{"formula": "breakdown of CoH(PF2)(PF3)2 already adsorbed on Al/Co-terminated CoAl(110) into CoH(PF3)2* and PF2*", "xc": "harmonic transition-state theory on optB88-vdW//rev-vdW-DF2", "remark": "the same calculation in rev-vdW-DF2 missed its lab check on barriers; the program warned about an electronic state", "log10 of the forward rate constant in s⁻¹ (200 °C)": 5.8, "log10 of the forward rate constant in s⁻¹ (300 °C)": 7.0, "log10 of the forward rate constant in s⁻¹ (400 °C)": 7.9, "log10 of the backward rate constant in s⁻¹ (300 °C, per site at unit coverages)": 7.3}
{"formula": "CO2_ad → CO_ad + O_ad on IrSi (011) (Si-terminated, axes b < a < c)", "xc": "harmonic transition-state theory on RPBE//rev-vdW-DF2", "log10 of the forward rate constant in s⁻¹ (200 °C)": 7.5, "log10 of the forward rate constant in s⁻¹ (300 °C)": 8.5, "log10 of the forward rate constant in s⁻¹ (400 °C)": 9.3, "log10 of the backward rate constant in s⁻¹ (300 °C, per site at unit coverages)": 11.3, "log10 of the reaction probability per collision from the gas (300 °C)": -5.4}
{"formula": "the reaction NH3* → NH2* + H* on Ru(10-11)", "xc": "harmonic transition-state theory on r2SCAN+rVV10//rev-vdW-DF2", "remark": "the same calculation in rev-vdW-DF2 missed its lab check on barriers", "log10 of the forward rate constant in s⁻¹ (200 °C)": 4.4, "log10 of the forward rate constant in s⁻¹ (300 °C)": 5.7, "log10 of the forward rate constant in s⁻¹ (400 °C)": 6.6, "log10 of the backward rate constant in s⁻¹ (300 °C, per site at unit coverages)": 1.0, "log10 of the reaction probability per collision from the gas (300 °C)": 0.0}
{"formula": "MoO(OH)Br2* → MoO2Br2* + H* on Mo(110)", "xc": "harmonic transition-state theory on r2SCAN+rVV10//rev-vdW-DF2", "remark": "the same calculation in rev-vdW-DF2 missed its lab check on barriers", "log10 of the forward rate constant in s⁻¹ (200 °C)": 9.1, "log10 of the forward rate constant in s⁻¹ (300 °C)": 9.8, "log10 of the forward rate constant in s⁻¹ (400 °C)": 10.3, "log10 of the backward rate constant in s⁻¹ (300 °C, per site at unit coverages)": -0.5}
{"formula": "reaction Ti(CH3CH(CH3)O)2(NH2)* → Ti(CH3CH(CH3)O)2* + NH2* on N/Ti-terminated TiN(100)", "xc": "harmonic transition-state theory on optB88-vdW//rev-vdW-DF2", "remark": "the same calculation in rev-vdW-DF2 missed its lab check on barriers", "log10 of the forward rate constant in s⁻¹ (200 °C)": -0.6, "log10 of the forward rate constant in s⁻¹ (300 °C)": 1.8, "log10 of the forward rate constant in s⁻¹ (400 °C)": 3.4, "log10 of the backward rate constant in s⁻¹ (300 °C, per site at unit coverages)": 9.7}
{"formula": "reaction NH3* + I* → NH2* + HI* on the Ni/Si-terminated NiSi(111) surface", "xc": "harmonic transition-state theory on RPBE//rev-vdW-DF2", "log10 of the forward rate constant in s⁻¹ (200 °C, per site at unit coverages)": 0.6, "log10 of the forward rate constant in s⁻¹ (300 °C, per site at unit coverages)": 3.0, "log10 of the forward rate constant in s⁻¹ (400 °C, per site at unit coverages)": 4.7, "log10 of the backward rate constant in s⁻¹ (300 °C, per site at unit coverages)": 12.6}
{"formula": "Cl loss from adsorbed Mo(NH2)Cl4 to give Mo(NH2)Cl3* and Cl* on β-Mo2N(001) with Mo/N termination", "xc": "harmonic transition-state theory on rev-vdW-DF2", "remark": "this method missed its lab check on barriers", "log10 of the forward rate constant in s⁻¹ (200 °C)": 10.1, "log10 of the forward rate constant in s⁻¹ (300 °C)": 10.6, "log10 of the forward rate constant in s⁻¹ (400 °C)": 10.9, "log10 of the backward rate constant in s⁻¹ (300 °C, per site at unit coverages)": 3.9}
{"formula": "the reaction TaF* + H* → Ta* + HF* on Si-terminated TaSi2(10-12)", "xc": "harmonic transition-state theory on RPBE//rev-vdW-DF2", "remark": "only an estimate, as no saddle converged", "log10 of the forward rate constant in s⁻¹ (200 °C, per site at unit coverages)": -13.2, "log10 of the forward rate constant in s⁻¹ (300 °C, per site at unit coverages)": -8.2, "log10 of the forward rate constant in s⁻¹ (400 °C, per site at unit coverages)": -4.7}
{"formula": "the reaction CH3F* → CH3* + F* on Rh(111)", "xc": "harmonic transition-state theory on RPBE//rev-vdW-DF2", "remark": "only an estimate, as no saddle converged; the reactant is unbound in this method, so this means little", "log10 of the forward rate constant in s⁻¹ (200 °C)": -1.7, "log10 of the forward rate constant in s⁻¹ (300 °C)": 0.5, "log10 of the forward rate constant in s⁻¹ (400 °C)": 2.1}
{"formula": "elementary step Ta(CH3OH)(NH)(ad) → Ta(NH)(ad) + CH3OH(ad) on ε-TaN(10-11) terminated by N atoms", "xc": "harmonic transition-state theory on rev-vdW-DF2", "remark": "this method missed its lab check on barriers", "log10 of the forward rate constant in s⁻¹ (200 °C)": 1.8, "log10 of the forward rate constant in s⁻¹ (300 °C)": 3.9, "log10 of the forward rate constant in s⁻¹ (400 °C)": 5.3, "log10 of the backward rate constant in s⁻¹ (300 °C, per site at unit coverages)": 2.8}
{"formula": "BHI2* → BI2* + H* on Cu(111)", "xc": "harmonic transition-state theory on RPBE//rev-vdW-DF2", "remark": "only an estimate, as no saddle converged; the reactant is unbound in this method, so this means little", "log10 of the forward rate constant in s⁻¹ (200 °C)": 11.8, "log10 of the forward rate constant in s⁻¹ (300 °C)": 12.0, "log10 of the forward rate constant in s⁻¹ (400 °C)": 12.1}
{"formula": "H2O_ad → OH_ad + H_ad on PtSi (011) (Si-terminated, axes b < a < c)", "xc": "harmonic transition-state theory on rev-vdW-DF2", "remark": "this method missed its lab check on barriers", "log10 of the forward rate constant in s⁻¹ (200 °C)": 10.4, "log10 of the forward rate constant in s⁻¹ (300 °C)": 10.7, "log10 of the forward rate constant in s⁻¹ (400 °C)": 10.9, "log10 of the backward rate constant in s⁻¹ (300 °C, per site at unit coverages)": -3.7, "log10 of the reaction probability per collision from the gas (300 °C)": -0.6}
{"formula": "breakdown of CH3CH(CH3)NCCHNC(CH3)CH3 already adsorbed on Co/Si-terminated CoSi(100) into CH3CH(CH3)NCCH* and CH3C(CH3)N*", "xc": "harmonic transition-state theory on optB88-vdW//rev-vdW-DF2", "remark": "the same calculation in rev-vdW-DF2 missed its lab check on barriers; the barrier may be too low, as DFT didn't follow the whole path", "log10 of the forward rate constant in s⁻¹ (200 °C)": -1.1, "log10 of the forward rate constant in s⁻¹ (300 °C)": 1.4, "log10 of the forward rate constant in s⁻¹ (400 °C)": 3.2, "log10 of the backward rate constant in s⁻¹ (300 °C, per site at unit coverages)": -2.6, "log10 of the reaction probability per collision from the gas (300 °C)": 0.0}
{"formula": "dissociation of adsorbed CH2CCHC into CHCCHC* and H* on Al-terminated θ-CuAl2(001)", "xc": "harmonic transition-state theory on optB88-vdW//rev-vdW-DF2", "remark": "the same calculation in rev-vdW-DF2 missed its lab check on barriers; the surface itself rearranges", "log10 of the forward rate constant in s⁻¹ (200 °C)": 1.3, "log10 of the forward rate constant in s⁻¹ (300 °C)": 3.4, "log10 of the forward rate constant in s⁻¹ (400 °C)": 4.9, "log10 of the backward rate constant in s⁻¹ (300 °C, per site at unit coverages)": 8.6}
{"formula": "reaction Ni(CH3N(CH3)CH2C(CH3)O)(dmap)* → Ni(dmap)* + CH3N(CH3)CH2C(CH3)O* on Al/Ni-terminated NiAl(110)", "case": "dmap: 1-dimethylamino-2-propoxide", "xc": "harmonic transition-state theory on r2SCAN+rVV10//rev-vdW-DF2", "remark": "the same calculation in rev-vdW-DF2 missed its lab check on barriers; close to its periodic image, so may depend on the cell's size; no saddle was found on the path", "log10 of the forward rate constant in s⁻¹ (200 °C)": 11.5, "log10 of the forward rate constant in s⁻¹ (300 °C)": 11.9, "log10 of the forward rate constant in s⁻¹ (400 °C)": 12.3, "log10 of the backward rate constant in s⁻¹ (300 °C, per site at unit coverages)": 10.8}
{"formula": "the reaction AlBr2Cl* → AlBr2* + Cl* on Al-terminated γ-TiAl(110)", "xc": "harmonic transition-state theory on r2SCAN+rVV10//rev-vdW-DF2", "remark": "the same calculation in rev-vdW-DF2 missed its lab check on barriers; the slab's lower magnetic state isn't used", "log10 of the forward rate constant in s⁻¹ (200 °C)": 10.4, "log10 of the forward rate constant in s⁻¹ (300 °C)": 10.9, "log10 of the forward rate constant in s⁻¹ (400 °C)": 11.1, "log10 of the backward rate constant in s⁻¹ (300 °C, per site at unit coverages)": 11.8, "log10 of the reaction probability per collision from the gas (300 °C)": 0.0}
{"formula": "dissociation of SiFN(CH3)2* into SiN(CH3)2* and F* on Si-terminated hexagonal MoSi2(10-11)", "xc": "harmonic transition-state theory on r2SCAN+rVV10//rev-vdW-DF2", "remark": "the same calculation in rev-vdW-DF2 missed its lab check on barriers", "log10 of the forward rate constant in s⁻¹ (200 °C)": 4.0, "log10 of the forward rate constant in s⁻¹ (300 °C)": 5.8, "log10 of the forward rate constant in s⁻¹ (400 °C)": 7.0, "log10 of the backward rate constant in s⁻¹ (300 °C, per site at unit coverages)": 5.3}
{"formula": "SiCl3OCH(CH3)2* dissociation to CH3CH(CH3)O* + SiCl3* on Si-terminated TiSi2 (C54) (111)", "xc": "harmonic transition-state theory on r2SCAN+rVV10//rev-vdW-DF2", "remark": "the same calculation in rev-vdW-DF2 missed its lab check on barriers; only an estimate, as no saddle converged", "log10 of the forward rate constant in s⁻¹ (200 °C)": -4.1, "log10 of the forward rate constant in s⁻¹ (300 °C)": -1.4, "log10 of the forward rate constant in s⁻¹ (400 °C)": 0.5, "log10 of the backward rate constant in s⁻¹ (300 °C, per site at unit coverages)": -4.2, "log10 of the reaction probability per collision from the gas (300 °C)": -14.1}
{"formula": "the reaction NbBr4* → NbBr3* + Br* on Si-terminated NbSi2(10-12)", "xc": "harmonic transition-state theory on optB88-vdW//rev-vdW-DF2", "remark": "the same calculation in rev-vdW-DF2 missed its lab check on barriers", "log10 of the forward rate constant in s⁻¹ (200 °C)": 11.1, "log10 of the forward rate constant in s⁻¹ (300 °C)": 11.3, "log10 of the forward rate constant in s⁻¹ (400 °C)": 11.5}
{"formula": "the reaction CH3CHCH* → CH3CCH* + H* on Si-terminated CoSi2(111)", "xc": "harmonic transition-state theory on r2SCAN+rVV10//rev-vdW-DF2", "remark": "the same calculation in rev-vdW-DF2 missed its lab check on barriers", "log10 of the forward rate constant in s⁻¹ (200 °C)": 4.7, "log10 of the forward rate constant in s⁻¹ (300 °C)": 6.2, "log10 of the forward rate constant in s⁻¹ (400 °C)": 7.2, "log10 of the backward rate constant in s⁻¹ (300 °C, per site at unit coverages)": 3.8}
{"formula": "the reaction AlHCl* → AlCl* + H* on Ir(111)", "xc": "harmonic transition-state theory on r2SCAN+rVV10//rev-vdW-DF2", "remark": "the same calculation in rev-vdW-DF2 missed its lab check on barriers; a bond is so stretched that an adsorbate may be little more than its pieces", "log10 of the forward rate constant in s⁻¹ (200 °C)": 11.7, "log10 of the forward rate constant in s⁻¹ (300 °C)": 12.0, "log10 of the forward rate constant in s⁻¹ (400 °C)": 12.2}
{"formula": "elementary step MoBr4* + SiI3* → MoBr3* + SiBrI3* on Si-terminated Mo3Si(110)", "xc": "harmonic transition-state theory on rev-vdW-DF2", "remark": "this method missed its lab check on barriers", "log10 of the forward rate constant in s⁻¹ (200 °C, per site at unit coverages)": 1.4, "log10 of the forward rate constant in s⁻¹ (300 °C, per site at unit coverages)": 3.4, "log10 of the forward rate constant in s⁻¹ (400 °C, per site at unit coverages)": 4.7, "log10 of the backward rate constant in s⁻¹ (300 °C, per site at unit coverages)": 1.3}
{"formula": "Al–ligand bond cleavage in adsorbed Al(N(CH3)2)3F yielding surface-bound Al(N(CH3)2)2F and N(CH3)2 fragments on Al-terminated Al3Ti(110)", "xc": "harmonic transition-state theory on optB88-vdW//rev-vdW-DF2", "remark": "the same calculation in rev-vdW-DF2 missed its lab check on barriers", "log10 of the forward rate constant in s⁻¹ (200 °C)": 8.4, "log10 of the forward rate constant in s⁻¹ (300 °C)": 9.2, "log10 of the forward rate constant in s⁻¹ (400 °C)": 9.8, "log10 of the backward rate constant in s⁻¹ (300 °C, per site at unit coverages)": 1.5}
{"formula": "surface decomposition of CH3NCH2* to CH3NCH* + H* on the Al termination of RuAl(100)", "xc": "harmonic transition-state theory on RPBE//rev-vdW-DF2", "log10 of the forward rate constant in s⁻¹ (200 °C)": 9.9, "log10 of the forward rate constant in s⁻¹ (300 °C)": 10.5, "log10 of the forward rate constant in s⁻¹ (400 °C)": 11.0, "log10 of the backward rate constant in s⁻¹ (300 °C, per site at unit coverages)": 8.9, "log10 of the reaction probability per collision from the gas (300 °C)": -0.2}